First-principles data

## Bi2AlRuO6 (space group R3)
DFT (PBEsol) results
remark: doubtful: it includes the strain energy of another functional's geometry
formation enthalpy: -1.5 eV atom⁻¹

## CdMgO8V3 (space group P6_3mc, no. 186)
PBE+U results
formation enthalpy: -2.4 eV atom⁻¹

## In2N5Sc3 (space group Immm, no. 71)
DFT (PBE) results
remark: doubtful: it includes the strain energy of another functional's geometry
formation enthalpy: -1.0 eV atom⁻¹

## S3Sb4Te3 (space group C2/m, no. 12)
r2SCAN+D4 results
remark: doubtful: it includes the strain energy of another functional's geometry
formation enthalpy: -0.2 eV atom⁻¹

## LiNaNb2O6 (space group R3, no. 146)
DFT (PBE) results
formation enthalpy: -2.6 eV atom⁻¹

## CdZn5O6 (space group Cm)
BLYP results
formation enthalpy: -1.5 eV atom⁻¹

## S2Se2TiW (space group P-6m2, no. 187)
MACE-MPA-0 (machine-learned potential) results
remark: doubtful: it includes the strain energy of another functional's geometry
formation enthalpy: -0.8 eV atom⁻¹

## zincblende MgTe
PBE+D3(BJ) results
formation enthalpy: -0.8 eV atom⁻¹
lab value: MgTe (phase not stated): formation enthalpy = -50 kcal/mol (298 K)

## MoO9Te2 (space group Cmmm, no. 65)
rSCAN results
remark: doubtful: it includes the strain energy of another functional's geometry
formation enthalpy: -1.3 eV atom⁻¹

## Fe2MnNi6Pd3 (space group Pmm2, no. 25)
DFT (PBE) results
remark: doubtful: it includes the strain energy of another functional's geometry
formation enthalpy: -0.1 eV atom⁻¹

## Hf2O10Zr3 (space group C2/m, no. 12)
DFT (PBE) results
remark: doubtful: it includes the strain energy of another functional's geometry
formation enthalpy: -3.4 eV atom⁻¹

## Ga2SeS (space group P-6m2)
PBE+D3 results
remark: doubtful: it includes the strain energy of another functional's geometry
formation enthalpy: -0.7 eV atom⁻¹

## N7Nb4Ta3 (space group I4/mmm, no. 139), I4/mmm order with 19% unlike pairs
WC results
remark: doubtful: it includes the strain energy of another functional's geometry
formation enthalpy: -1.3 eV atom⁻¹

## TiPt7Si8 (space group Pm)
MACE-MPA-0 (machine-learned potential) results
formation enthalpy: -0.7 eV atom⁻¹

## Au2CdS4Sn (space group I-42m, no. 121)
r2SCAN meta-GGA results
formation enthalpy: -0.3 eV atom⁻¹

## Sr2MoCrO6 (space group P4/mmm)
DFT-LDA results
remark: not the ground state
formation enthalpy: -2.8 eV atom⁻¹

## Al2AsP (space group R3m, no. 160)
DFT (PBE) results
formation enthalpy: -0.6 eV atom⁻¹

## Ba2O6PbZr (space group P4/mmm, no. 123)
DFT (PBEsol) results
formation enthalpy: -2.6 eV atom⁻¹

## TaNbN2 (space group P-6m2)
DFT (PBE) results
formation enthalpy: -1.2 eV atom⁻¹

## CK4PbS (space group R3m, no. 160)
PET-OMat-S+D3(BJ) (machine-learned potential) results
formation enthalpy: 0.0 eV atom⁻¹

## HgZnS2 (space group P63mc)
r2SCAN meta-GGA results
formation enthalpy: -0.6 eV atom⁻¹

## Al2C4Nb3Ti3 (space group P3m1, no. 156)
DFT (PBEsol) results
remark: doubtful: it includes the strain energy of another functional's geometry
formation enthalpy: -0.8 eV atom⁻¹

## Ge3Sn (space group Fm-3m, no. 225)
PET-OMat-S (machine-learned potential) results
formation enthalpy: 0.3 eV atom⁻¹

## SSeTi (space group Cm, no. 8)
DFT (PBEsol) results
formation enthalpy: -1.2 eV atom⁻¹